Computed values

optB88-vdW//r²SCAN+rVV10 predicts that tetrakis(dimethylamido)zirconium adsorbed on a full inhibitor layer of bis(dimethylamino)dimethylsilane (bound by SiMe2(NMe2)2 + H* → SiC4H12N* + C2H7N; 2.1 per nm²), less one molecule per cell, on amorphous SiO2 with 4.1 OH per nm² (1.45 nm² cell) (remark: not checked against measurements; one patch of a glass that a learned potential made; the reference layer relaxed to a lower form; the slab has a lower form) has a molecular adsorption energy, E(surface + molecule) − E(surface) − E(molecule) of -1.14 eV. ωB97M-V//r²SCAN+rVV10 predicts that octylphosphonic acid adsorbed on amorphous Si3N4 with 4.3 NH2 and 4.3 NH per nm² (2.33 nm² cell) (remark: not checked against measurements; one patch of a glass that a learned potential made; the slab has a lower form) has a molecular adsorption energy, E(surface + molecule) − E(surface) − E(molecule) of -1.81 eV. r²SCAN+rVV10 gives RuO4 adsorbed on a full inhibitor layer of butylphosphonic acid (bound by BuPO3H2 → PC4H10O3* + ½ H2; 5.7 per nm²) on Ru (0001), bare (simulation cell cross-section 1.57 nm²) (remark: not checked against measurements; the adsorbed precursor is ionized, so this holds only at about one per cell; the reference layer relaxed to a lower form) a molecular adsorption energy, E(surface + molecule) − E(surface) − E(molecule) of -1.14 eV. r²SCAN+rVV10 predicts that bis(ethylcyclopentadienyl)ruthenium adsorbed on a full inhibitor layer of isopropanol (bound by iPrOH → C3H7O* + ½ H2; 5.0 per nm²), less one molecule per cell, on bare TiN(100) (1.78 nm² cell) (remark: not checked against measurements) has a molecular adsorption energy, E(surface + molecule) − E(surface) − E(molecule) of -0.69 eV.